Calculated properties

[r2SCAN+rVV10] OH-terminated α-cristobalite SiO2(101) with 4.9 OH nm⁻² as single silanols, reaction O-H* + GeF4 → O-GeF3* + HF (first ligand exchange), simulation box cross-sectional area: 1.63 nm2 (remark: the saddle covers only part of the step; so low a frequency is only rough): lower bound on the transition state's imaginary frequency = 33 cm-1
[r2SCAN+rVV10] Si(100)-2×1 fully terminated by H–Si–Si–H dimers, reaction Si-H* + MgCp2 → Si-C5H5* + MgH(C5H5) (ligand's swap with surface hydrogen), simulation box cross-sectional area: 1.18 nm2 (remark: so low a frequency is only rough): lower bound on the transition state's imaginary frequency = 144 cm-1